First-principles data

Calculations on α-BaZn2As2 (Pnma) with SCAN yield an E_form of -0.78 eV/atom.
When CaB6 (Pm-3m) is measured, the formation enthalpy is -28.6 kcal/mol, or -0.177 eV/atom (298 K). Calculations on calcium hexaboride (Pm-3m) with DFT-r2SCAN yield an E_form of -0.48 eV/atom.
With r2SCAN+rVV10, corrected for spin-orbit coupling, we obtain for Ba2BiInS5 (Cmc2_1) an E_form of -1.48 eV/atom.
With vdW-DF2, we obtain for lithium gallate (Pna2_1) an E_form of -2.23 eV/atom.